Calculated properties

[PET-OMAD-S (machine-learned potential)] cubic Sr₂ClF₃ [Pn3̄m] (remark: doubtful: the cell and its end members may not have kept one structure): E_mix (ref. SrF₂ and SrCl₂, both Fm3̄m) = 196.4 meV/atom